diffusion of the pair of substitutional C and a vacancy on Si sites along the Σ11 (113)[1-10] symmetric tilt grain boundary in fluorite CoSi2 by r2SCAN meta-GGA (remark: not checked against measurements) -> energy of the defect at the boundary minus that of the same defect in bulk CoSi2 -2.16 eV
diffusion of the Si self-interstitial along the coincidence interface of Si-terminated CoSi2(111) with bcc Ta(110), matched at 5:8 surface cells, rotated by 24.7°, Ta strained by 0.5% and -1.5% by RPBE (remark: the same calculation in r2SCAN missed its lab check; an idealized interface; metastable, as the host can rebuild around the defect; the defect's lowest form includes an antisite, and might come apart) -> energy of the defect at the boundary minus that of the same defect in bulk CoSi2 -0.18 eV